Simulation summary

| Compound | Symmetry | Case | Functional | Remark | Result |
|---|---|---|---|---|---|
| monoclinic HfO₂ | P2₁/c | Mo(Hf) center, charge -2, spin 1, about C1 symmetry, nucleus: Hf with 7 O at 2.03 to 2.25 Å, 3.16 Å from the atom with the most spin | DD-PBE0 on HSE06 geometries | this charge is never the stable one | site spin magnetisation (Voronoi-cell integration) -0.004 electrons |
| single adatom of Ru at a step of type A (square microfacet) on Ru(0001), its edge row having Sb in every third site | - | - | RPBE | the same calculation in r2SCAN+rVV10 missed its lab check on metal adatoms; the adatom is metastable, as it's lower once it enters or rearranges the surface; functionals disagree on its spin; the added element's arrangement is assumed | adsorption energy at the step foot, relative to the free atom (negative = bound) -5.646 eV |